[r2SCAN meta-GGA] orthorhombic SrCdGeSe₄ [No. 40]: mass density = 4.93 g cm⁻³, energy relative to competing phases = -20 meV per atom, cohesive energy = 3.47 eV atom⁻¹